Simulation summary

W2Ge (P4/mmm) was studied in r²SCAN, where its formation energy per atom equals 0.09 eV per atom.

Hf3Sc2N6 (C2/m) was studied in r²SCAN, where its formation energy per atom equals -1.97 eV per atom.

Mg6Sb2Te3 (Imm2) was studied in r²SCAN+rVV10, where its formation energy per atom equals -0.72 eV per atom.

Within r²SCAN, WCrSr2O8 (I-4) is found to have a formation energy per atom of -2.71 eV per atom.